First-principles data

Formula, Symmetry, Case, Theory, Remark, Result
NTi, #225, "unsupported 0.21-nm-thick nanosheet with (100) faces, made, thickness 1 ML, temperature 300 K, current direction [011]", r2SCAN, "not checked against measurements; magnetic here, unlike the bulk, perhaps spuriously; another spin state competes", "ballistic conductance per unit width 1.25 G₀/nm; ballistic electrical conductance divided by cross-section area 0.457 ×10¹⁵ S/m²; ballistic G/A as a fraction of the bulk value 0.363; relative conductivity σ/σ_bulk (constant-τ approximation, same τ for both) 0.238; ratio of majority-spin to total ballistic conductance 77 %"
NiSi, #62, "unsupported 0.84-nm-thick nanosheet with (001) faces, made, conduction along [100] at 300 K, slab of 12 atomic layers cleaved to leave Si 0.59 Å above the underlying Ni plane on each face, ordered array of 5.9 O adatoms per nm² on the upper face", PBEsol on rescaled r2SCAN geometries, not checked against measurements, "ballistic conductance per unit width 4.82 G₀/nm; ballistic electrical conductance divided by cross-section area 0.448 ×10¹⁵ S/m²; ballistic G/A as a fraction of the bulk value 0.685; relative conductivity σ/σ_bulk (constant-τ approximation, same τ for both) 0.409"
NiSi2, Fm-3m, "free-standing 1.24 nm thick (111) film, 12 atomic layers, both faces Si-terminated and cut 0.78 Å above the next Ni layer, 300 K, current along [10-1]", PBEsol on rescaled r2SCAN geometries, not checked against measurements, ballistic electrical conductance per unit width with a rigid -0.2 eV shift of the Fermi level 6.31 G₀/nm; ballistic electrical conductance per unit width with a rigid -0.1 eV shift of the Fermi level 6.64 G₀/nm; ballistic electrical conductance per unit width with a rigid +0.1 eV shift of the Fermi level 9.93 G₀/nm; ballistic electrical conductance per unit width with a rigid +0.2 eV shift of the Fermi level 10.2 G₀/nm
WSi2, I4/mmm, "free-standing 1.82 nm thick (110) film, 8 atomic layers, 300 K, current along [1-10]", r2SCAN, not checked against measurements, ballistic electrical conductance per unit width with a rigid -0.2 eV shift of the Fermi level 7.95 G₀/nm; ballistic electrical conductance per unit width with a rigid -0.1 eV shift of the Fermi level 6.66 G₀/nm; ballistic electrical conductance per unit width with a rigid +0.1 eV shift of the Fermi level 8.45 G₀/nm; ballistic electrical conductance per unit width with a rigid +0.2 eV shift of the Fermi level 8.41 G₀/nm
Ir, #225, "unsupported 0.77-nm-thick nanosheet with (100) faces, made, slab of 4 atomic layers, ordered N adlayer (6.7 atoms/nm²) on the top surface, 300 K, transport along [011]", r2SCAN, not checked against measurements, ballistic electrical conductance per unit width with a rigid -0.2 eV shift of the Fermi level 13.9 G₀/nm; ballistic electrical conductance per unit width with a rigid -0.1 eV shift of the Fermi level 13.3 G₀/nm; ballistic electrical conductance per unit width with a rigid +0.1 eV shift of the Fermi level 11.9 G₀/nm; ballistic electrical conductance per unit width with a rigid +0.2 eV shift of the Fermi level 13.4 G₀/nm
CoSi2, #225, "unsupported 1.23-nm-thick nanosheet with (111) faces, made, 12 atomic layers thick, terminated on each side by Si 0.77 Å above the next Co plane before relaxation, current in the [1-21] direction at 300 K", RPBE on rescaled r2SCAN geometries, not checked against measurements, "ballistic conductance per unit width 13.3 G₀/nm; ballistic electrical conductance divided by cross-section area 0.831 ×10¹⁵ S/m²; ballistic G/A as a fraction of the bulk value 1.04; relative conductivity σ/σ_bulk (constant-τ approximation, same τ for both) 0.829"
AlRu, #221, "unsupported 2.95-nm-thick nanosheet with (110) faces, made, slab of 14 atomic layers, ordered F adlayer (7.9 atoms/nm²) on the top surface, 300 K, transport along [001]", RPBE on rescaled r2SCAN geometries, not checked against measurements; functionals differ widely on its moments, ballistic electrical conductance per unit width with a rigid -0.2 eV shift of the Fermi level 47.2 G₀/nm; ballistic electrical conductance per unit width with a rigid -0.1 eV shift of the Fermi level 45.7 G₀/nm; ballistic electrical conductance per unit width with a rigid +0.1 eV shift of the Fermi level 40.7 G₀/nm; ballistic electrical conductance per unit width with a rigid +0.2 eV shift of the Fermi level 35.8 G₀/nm
MoSi2, I4/mmm, "free-standing 0.78 nm thick (001) film, 6 atomic layers, both faces Si-terminated and cut 1.29 Å above the next Mo layer, with 9.7 F atoms/nm² adsorbed in an ordered layer on the top face, 300 K, current along [010]", PBEsol on rescaled r2SCAN geometries, not checked against measurements, "ballistic conductance per unit width 5.98 G₀/nm; ballistic electrical conductance divided by cross-section area 0.594 ×10¹⁵ S/m²; ballistic G/A as a fraction of the bulk value 5.04; relative conductivity σ/σ_bulk (constant-τ approximation, same τ for both) 3.22"
Rh, #225, "unsupported 1.1-nm-thick nanosheet with (111) faces, made, slab of 5 atomic layers, ordered F adlayer (8 atoms/nm²) on the top surface, 300 K, transport along [1-21]", r2SCAN, not checked against measurements, ballistic electrical conductance per unit width with a rigid -0.2 eV shift of the Fermi level 23.6 G₀/nm; ballistic electrical conductance per unit width with a rigid -0.1 eV shift of the Fermi level 22.7 G₀/nm; ballistic electrical conductance per unit width with a rigid +0.1 eV shift of the Fermi level 21.7 G₀/nm; ballistic electrical conductance per unit width with a rigid +0.2 eV shift of the Fermi level 21.6 G₀/nm
WC, P-6m2, "free-standing 2.98 nm thick (0001) film, 21 atomic layers, both faces W-terminated, 300 K, current along [11-20]", PBEsol on rescaled r2SCAN geometries, not checked against measurements, "ballistic conductance per unit width 13.1 G₀/nm; ballistic electrical conductance divided by cross-section area 0.342 ×10¹⁵ S/m²; ballistic G/A as a fraction of the bulk value 1.13; relative conductivity σ/σ_bulk (constant-τ approximation, same τ for both) 1.10"
CoAl, Pm-3m, "free-standing 1.2 nm thick (110) film, 6 atomic layers, with 8.9 Cl atoms/nm² adsorbed in an ordered layer on the top face, 300 K, current along [001]", r2SCAN on rescaled PBEsol geometries, not checked against measurements; the adsorbed atoms are so close that they probably repel and overlap, "ballistic conductance per unit width 9.03 G₀/nm; ballistic electrical conductance divided by cross-section area 0.584 ×10¹⁵ S/m²; ballistic G/A as a fraction of the bulk value 1.40; relative conductivity σ/σ_bulk (constant-τ approximation, same τ for both) 1.09; G_bal/G_bal,clean along the same crystal direction 0.853"
Cu, #225, "unsupported 0.51-nm-thick nanosheet with (110) faces, made, 4 monolayers, 300 K, transport along [1-10]", RPBE on rescaled r2SCAN geometries, not checked against measurements, "ballistic conductance per unit width 8.59 G₀/nm; ballistic electrical conductance divided by cross-section area 1.28 ×10¹⁵ S/m²; ballistic G/A as a fraction of the bulk value 1.15; relative conductivity σ/σ_bulk (constant-τ approximation, same τ for both) 1.13"
Nb, Im-3m, "free-standing 1.16 nm thick (100) film, 7 atomic layers, 300 K, current along [011]", RPBE on rescaled r2SCAN geometries, not checked against measurements, "ballistic conductance per unit width 16.6 G₀/nm; ballistic electrical conductance divided by cross-section area 1.10 ×10¹⁵ S/m²; ballistic G/A as a fraction of the bulk value 0.598; relative conductivity σ/σ_bulk (constant-τ approximation, same τ for both) 0.472"
CuAl2, I4/mcm, "free-standing 3.96 nm thick (110) film, 37 atomic layers, both faces Al-terminated and cut 1.35 Å above the next Al layer, 300 K, current along [001]", r2SCAN, not checked against measurements, ballistic electrical conductance per unit width with a rigid -0.2 eV shift of the Fermi level 39.8 G₀/nm; ballistic electrical conductance per unit width with a rigid -0.1 eV shift of the Fermi level 41.8 G₀/nm; ballistic electrical conductance per unit width with a rigid +0.1 eV shift of the Fermi level 43.3 G₀/nm; ballistic electrical conductance per unit width with a rigid +0.2 eV shift of the Fermi level 44.2 G₀/nm
Ru2Si, #62, "unsupported 0.44-nm-thick nanosheet with (100) faces, made, 10 atomic layers thick, terminated on each side by Ru 0.18 Å above the next Si plane before relaxation, current in the [001] direction at 300 K", PBEsol on rescaled r2SCAN geometries, not checked against measurements; functionals differ widely on its moments, "ballistic conductance per unit width 2.81 G₀/nm; ballistic electrical conductance divided by cross-section area 0.497 ×10¹⁵ S/m²; ballistic G/A as a fraction of the bulk value 0.909; relative conductivity σ/σ_bulk (constant-τ approximation, same τ for both) 0.476"
W, #229, "unsupported 1.75-nm-thick nanosheet with (100) faces, made, 11 monolayers, 300 K, transport along [001]", r2SCAN, not checked against measurements, ballistic electrical conductance per unit width with a rigid -0.2 eV shift of the Fermi level 17.3 G₀/nm; ballistic electrical conductance per unit width with a rigid -0.1 eV shift of the Fermi level 15.3 G₀/nm; ballistic electrical conductance per unit width with a rigid +0.1 eV shift of the Fermi level 16.5 G₀/nm; ballistic electrical conductance per unit width with a rigid +0.2 eV shift of the Fermi level 16.1 G₀/nm
Ta, #229, "unsupported 0.67-nm-thick nanosheet with (111) faces, made, 7 monolayers, 300 K, transport along [1-21]", r2SCAN, "not checked against measurements; magnetic here, unlike the bulk, perhaps spuriously; functionals differ widely on its moments", ballistic electrical conductance per unit width with a rigid -0.2 eV shift of the Fermi level 5.64 G₀/nm; ballistic electrical conductance per unit width with a rigid -0.1 eV shift of the Fermi level 4.69 G₀/nm; ballistic electrical conductance per unit width with a rigid +0.1 eV shift of the Fermi level 4.41 G₀/nm; ballistic electrical conductance per unit width with a rigid +0.2 eV shift of the Fermi level 6.26 G₀/nm
AlNi, #221, "unsupported 1.29-nm-thick nanosheet with (100) faces, made, 9 atomic planes, Al termination on each side, ordered F adsorption on the top surface at 6.1 atoms nm⁻², [011] transport at 300 K", r2SCAN, not checked against measurements, ballistic electrical conductance per unit width with a rigid -0.2 eV shift of the Fermi level 16.2 G₀/nm; ballistic electrical conductance per unit width with a rigid -0.1 eV shift of the Fermi level 15.8 G₀/nm; ballistic electrical conductance per unit width with a rigid +0.1 eV shift of the Fermi level 15.9 G₀/nm; ballistic electrical conductance per unit width with a rigid +0.2 eV shift of the Fermi level 14.6 G₀/nm
Ru, #194, "unsupported 0.64-nm-thick nanosheet with (0001) faces, made, 3 monolayers, 300 K, transport along [11-20]", PBEsol on rescaled r2SCAN geometries, not checked against measurements, ballistic electrical conductance per unit width with a rigid -0.2 eV shift of the Fermi level 12.0 G₀/nm; ballistic electrical conductance per unit width with a rigid -0.1 eV shift of the Fermi level 12.9 G₀/nm; ballistic electrical conductance per unit width with a rigid +0.1 eV shift of the Fermi level 13.7 G₀/nm; ballistic electrical conductance per unit width with a rigid +0.2 eV shift of the Fermi level 14.1 G₀/nm
RhSi, P213, "free-standing 0.54 nm thick (111) film, 8 atomic layers, unlike faces with the top one Rh-terminated and cut 0.81 Å above the next Si layer, 300 K, current along [1-21]", RPBE on rescaled r2SCAN geometries, not checked against measurements, ballistic electrical conductance per unit width with a rigid -0.2 eV shift of the Fermi level 1.76 G₀/nm; ballistic electrical conductance per unit width with a rigid -0.1 eV shift of the Fermi level 2.29 G₀/nm; ballistic electrical conductance per unit width with a rigid +0.1 eV shift of the Fermi level 2.26 G₀/nm; ballistic electrical conductance per unit width with a rigid +0.2 eV shift of the Fermi level 1.76 G₀/nm
Co, #194, "unsupported 0.4-nm-thick nanosheet with (0001) faces, made, 2 monolayers, 300 K, transport along [1-100]", PBEsol, not checked against measurements, "ballistic conductance per unit width 6.41 G₀/nm; ballistic electrical conductance divided by cross-section area 1.25 ×10¹⁵ S/m²; ballistic G/A as a fraction of the bulk value 1.15; relative conductivity σ/σ_bulk (constant-τ approximation, same τ for both) 1.31; ratio of majority-spin to total ballistic conductance 44 %"
CoSi, #198, "unsupported 0.44-nm-thick nanosheet with (100) faces, made, 8 atomic layers, both surfaces Co/Si-terminated and cut 0.87 Å above the next Co/Si plane, T = 300 K, transport along the higher-conductivity in-plane <100> direction", r2SCAN, "not checked against measurements; the relaxation wasn't fully converged; magnetic here, unlike the bulk, perhaps spuriously; functionals differ widely on its moments", "ballistic conductance per unit width 3.62 G₀/nm; ballistic electrical conductance divided by cross-section area 0.640 ×10¹⁵ S/m²; ballistic G/A as a fraction of the bulk value 9.74; relative conductivity σ/σ_bulk (constant-τ approximation, same τ for both) 22.3; ratio of majority-spin to total ballistic conductance 51 %"
Mo3Si, #223, "unsupported 0.43-nm-thick nanosheet with (110) faces, made, conduction along [001] at 300 K, 5 layers of atoms, each face ending in silicon", RPBE on rescaled r2SCAN geometries, not checked against measurements, "ballistic conductance per unit width 3.10 G₀/nm; ballistic electrical conductance divided by cross-section area 0.551 ×10¹⁵ S/m²; ballistic G/A as a fraction of the bulk value 0.686; relative conductivity σ/σ_bulk (constant-τ approximation, same τ for both) 0.596"
Si2Ti, #70, "unsupported 2.34-nm-thick nanosheet with (001) faces, made, 11-atomic-layer slab, current in the [1-10] direction at 300 K, axes chosen so that a < b < c", r2SCAN, not checked against measurements, ballistic electrical conductance per unit width with a rigid -0.2 eV shift of the Fermi level 14.2 G₀/nm; ballistic electrical conductance per unit width with a rigid -0.1 eV shift of the Fermi level 13.0 G₀/nm; ballistic electrical conductance per unit width with a rigid +0.1 eV shift of the Fermi level 12.5 G₀/nm; ballistic electrical conductance per unit width with a rigid +0.2 eV shift of the Fermi level 13.8 G₀/nm
AlPt, #198, "unsupported 0.84-nm-thick nanosheet with (111) faces, made, 12-atomic-layer slab, asymmetrically terminated, top ending in Pt and truncated 0.87 Å above the next Al layer, 300 K, J ∥ [10-1]", RPBE on rescaled r2SCAN geometries, not checked against measurements, "ballistic conductance per unit width 3.39 G₀/nm; ballistic electrical conductance divided by cross-section area 0.307 ×10¹⁵ S/m²; ballistic G/A as a fraction of the bulk value 1.36; relative conductivity σ/σ_bulk (constant-τ approximation, same τ for both) 0.729"
Mo, #229, "unsupported 2.37-nm-thick nanosheet with (100) faces, made, 15 monolayers, 300 K, transport along [001]", r2SCAN, not checked against measurements, "ballistic conductance per unit width 24.4 G₀/nm; ballistic electrical conductance divided by cross-section area 0.798 ×10¹⁵ S/m²; ballistic G/A as a fraction of the bulk value 0.648; relative conductivity σ/σ_bulk (constant-τ approximation, same τ for both) 0.410"
AlIr, #221, "unsupported 1.05-nm-thick nanosheet with (100) faces, made, conduction along [010] at 300 K, 7 layers of atoms, each face ending in aluminum", PBEsol + non-self-consistent spin-orbit coupling on rescaled r2SCAN geometries, "not checked against measurements; run without spin, though it may be magnetic", ballistic electrical conductance per unit width with a rigid -0.2 eV shift of the Fermi level 6.17 G₀/nm; ballistic electrical conductance per unit width with a rigid -0.1 eV shift of the Fermi level 7.43 G₀/nm; ballistic electrical conductance per unit width with a rigid +0.1 eV shift of the Fermi level 8.86 G₀/nm; ballistic electrical conductance per unit width with a rigid +0.2 eV shift of the Fermi level 9.11 G₀/nm
MoP, #187, "unsupported 0.56-nm-thick nanosheet with (10-10) faces, made, 4 atomic layers thick, inequivalent surfaces, P termination on top, current in the [0001] direction at 300 K", RPBE on rescaled r2SCAN geometries, not checked against measurements, ballistic electrical conductance per unit width with a rigid -0.2 eV shift of the Fermi level 6.98 G₀/nm; ballistic electrical conductance per unit width with a rigid -0.1 eV shift of the Fermi level 5.78 G₀/nm; ballistic electrical conductance per unit width with a rigid +0.1 eV shift of the Fermi level 4.39 G₀/nm; ballistic electrical conductance per unit width with a rigid +0.2 eV shift of the Fermi level 4.78 G₀/nm
Ag, #225, "unsupported 0.41-nm-thick nanosheet with (100) faces, made, 2 monolayers, 300 K, transport along [011]", RPBE on rescaled r2SCAN geometries, not checked against measurements, "ballistic conductance per unit width 5.18 G₀/nm; ballistic electrical conductance divided by cross-section area 0.953 ×10¹⁵ S/m²; ballistic G/A as a fraction of the bulk value 1.10; relative conductivity σ/σ_bulk (constant-τ approximation, same τ for both) 1.08"
RuSi, #221, "unsupported 1.9-nm-thick nanosheet with (100) faces, made, conduction along [011] at 300 K, 13 layers of atoms, each face ending in silicon", r2SCAN, not checked against measurements, ballistic electrical conductance per unit width with a rigid -0.2 eV shift of the Fermi level 13.8 G₀/nm; ballistic electrical conductance per unit width with a rigid -0.1 eV shift of the Fermi level 14.6 G₀/nm; ballistic electrical conductance per unit width with a rigid +0.1 eV shift of the Fermi level 14.2 G₀/nm; ballistic electrical conductance per unit width with a rigid +0.2 eV shift of the Fermi level 11.9 G₀/nm
PtSi, #62, "unsupported 1.19-nm-thick nanosheet with (001) faces, made, 16 atomic layers thick, terminated on each side by Si 0.66 Å above the next Pt plane before relaxation, current in the [100] direction at 300 K", PBEsol + non-self-consistent spin-orbit coupling on rescaled r2SCAN geometries, not checked against measurements, ballistic electrical conductance per unit width with a rigid -0.2 eV shift of the Fermi level 4.82 G₀/nm; ballistic electrical conductance per unit width with a rigid -0.1 eV shift of the Fermi level 4.49 G₀/nm; ballistic electrical conductance per unit width with a rigid +0.1 eV shift of the Fermi level 4.52 G₀/nm; ballistic electrical conductance per unit width with a rigid +0.2 eV shift of the Fermi level 5.78 G₀/nm
Al3Sc, #221, "unsupported 1.02-nm-thick nanosheet with (100) faces, made, 5 atomic planes, Al termination on each side, ordered O adsorption on the top surface at 6 atoms nm⁻², [010] transport at 300 K", RPBE on rescaled r2SCAN geometries, not checked against measurements, "ballistic conductance per unit width 5.60 G₀/nm; ballistic electrical conductance divided by cross-section area 0.420 ×10¹⁵ S/m²; ballistic G/A as a fraction of the bulk value 0.731; relative conductivity σ/σ_bulk (constant-τ approximation, same τ for both) 0.624; G_bal/G_bal,clean along the same crystal direction 0.779"